Computed values

## (100) surface of α-PbO2-type (Pbcn) TiO2, with water at a chemical potential of -1.5 eV from a free molecule's energy at 0 K, lowest termination found
r²SCAN+rVV10 results
remark: this method missed its lab check
surface energy γ: 1.64 J m-2

## (100) surface of rutile (P42/mnm) GeO2, with water at a chemical potential of -1.0 eV from a free molecule's energy at 0 K, lowest termination found
r²SCAN+rVV10 results
remark: this method missed its lab check
surface energy γ: 1.17 J m-2

## the (11-20) surface of wurtzite (P63mc) ZnO, with water at a chemical potential of -1.5 eV from a free molecule's energy at 0 K, lowest termination found
r²SCAN+rVV10 results
remark: not checked against measurements
surface energy γ: 1.35 J m-2
surface water coverage: 0 H2O per nm²

## (100) surface of rock salt (Fm-3m) GaN, bare, lowest termination found
r²SCAN+rVV10 results
remark: not checked against measurements
surface energy γ: 1.40 J m-2